Simulation summary

## La23EuCu23ZnBi32 [P1]
r2SCAN+rVV10 results
formation energy: -0.77 eV/atom

## zinc-blende Ge0.5Si0.5 [F-43m]
r2SCAN results
formation energy: 0.01 eV/atom

## Sr4Bi2Se [I-42d]
r2SCAN results
formation energy: -1.44 eV/atom

## V2SiO4 [Pmma]
r2SCAN results
formation energy: -2.62 eV/atom

## CuBS2 [I-42d]
r2SCAN results
formation energy: -0.45 eV/atom

## Zr6RuSb2 [P-6]
r2SCAN results
formation energy: -0.55 eV/atom

## NaHf3N4 [R-3m]
r2SCAN results
formation energy: -1.70 eV/atom

## In24GeBi22Te [Pmm2]
r2SCAN+rVV10 results
formation energy: -0.02 eV/atom